Task: estimate the G0W0 from r2SCAN (with r2SCAN's spin-orbit coupling added) result for rhombohedral AgScS₂ in R3m, No. 160.
Answer: computed least direct gap by G0W0 with spin-orbit coupling 3.21 eV

Q: What does G0W0 from r2SCAN (with r2SCAN's spin-orbit coupling added) give for tetragonal BaAg₂SiTe₄ in I4̄2m, No. 121?
A: The computed least direct gap by G0W0 with spin-orbit coupling is 0.92 eV and the computed excess of the least direct gap over the band gap by G0W0 with spin-orbit coupling is 0.00 eV.

Q: What does G0W0 from r2SCAN give for orthorhombic boron fluoride oxide in Pca2₁, No. 29?
A: The computed least direct gap by G0W0 with spin-orbit coupling is 13.37 eV and the computed excess of the least direct gap over the band gap by G0W0 with spin-orbit coupling is 0.00 eV.

Task: estimate the G0W0 from r2SCAN (with r2SCAN's spin-orbit coupling added) result for triclinic ZnGa₄Sb₄Te in P1, No. 1.
Answer: computed least direct gap by G0W0 with spin-orbit coupling 0.81 eV and computed excess of the least direct gap over the band gap by G0W0 with spin-orbit coupling 0.00 eV